First-principles data

At the r2SCAN+rVV10 level, LiIrS2 (R-3m, no. 166) shows a density ρ of 6.89 g/cm³ and a crystal binding energy relative to isolated atoms of 4.66 eV/atom.
At the DFT (r2SCAN) level, KLa4Ti3NbO15 (P-3, no. 147) shows a density ρ of 5.95 g/cm³, a decomposition energy ΔE_d (compound minus competing phases) of 29 meV per atom and a crystal binding energy relative to isolated atoms of 6.77 eV/atom.
At the DFT-PBE level, NaGa2 (P6/mmm, no. 191) shows a density ρ of 4.21 g/cm³, a crystal binding energy relative to isolated atoms of 2.23 eV/atom and a N(E_F) of 0.31 per eV per atom.
According to r2SCAN+rVV10, Na3PO3S (R3c) has a density ρ of 2.56 g/cm³, a decomposition energy ΔE_d (compound minus competing phases) of -19 meV per atom and a crystal binding energy relative to isolated atoms of 4.42 eV/atom.